r²SCAN run on amorphous In-Ga-Zn oxide (In:Ga:Zn = 1:4:1), O atom (bonded to 2 Ga and 1 Zn; to 2 Ga and 2 Zn without the defect; 2.75 Å from the defect) at an O vacancy holding two H (charge +2; as one H on metal and a hydroxyl; the missing O was bonded to 1 In, 1 Ga and 2 Zn; nearest metals Zn at 1.9 Å, Zn at 2.0 Å, Ga at 2.2 Å, In at 2.4 Å and Ga at 3.5 Å) (remark: not checked against measurements; a learned potential made the glass; the structure isn't a minimum in HSE06; without the cell's charged background, about 0.2 eV higher per unit of positive charge; with the core hole its sign may differ) finished: O 1s XPS binding energy shift (initial-state approximation) referenced to the mean of all O sites in the defect-free film = 0.23 eV, initial-state O 1s core-level binding energy shift relative to the same atom in the defect-free structure = -0.19 eV
r²SCAN run on indium gallium oxide (amorphous, 1 In per 1 Ga), O atom (bonded to 1 In and 2 Ga; 3.61 Å from the defect) at interstitial H (charge -1; as a hydroxyl; nearest metals Ga at 2.3 Å, Ga at 2.5 Å, In at 2.5 Å, In at 3.2 Å and In at 3.2 Å) (remark: not checked against measurements; a learned potential made the glass; metals trap two of the electrons, and in HSE06 such forms are almost never as stable as charge +1; includes a lasting rearrangement of the glass; without the cell's charged background, about 0.2 eV higher per unit of positive charge; with the core hole its sign may differ) finished: O 1s XPS binding energy shift (initial-state approximation) referenced to the mean of all O sites in the defect-free film = -0.11 eV, initial-state O 1s core-level binding energy shift relative to the same atom in the defect-free structure = -0.42 eV